compound & space group & theory & remark & energy of mixing from Cs2FI and Cs2HI in the P4/mbm structure [meV/atom] \\
\hline
Cs4HFI2 & Cmmm & BLYP & doubtful: the cell and its end members may not have kept one structure & 2.831 \\